Computed values

We ran DFT-HSE06 on Mn on Sn's site in rutile SnO2 in P42/mnm (charge -1, spin 2, about C2h symmetry, nucleus: Sn with 6 O at 2.01 to 2.09 Å, 3.16 Å from the atom with the most spin, mean of 2 alike) and found that its net unpaired spin inside the atomic Voronoi polyhedron is 0.004 electrons, its Ns↑ − Ns↓ in the atom's PAW sphere is 0.004 electrons and its spin-up minus spin-down p occupation in the atom's PAW sphere is 0.002 electrons.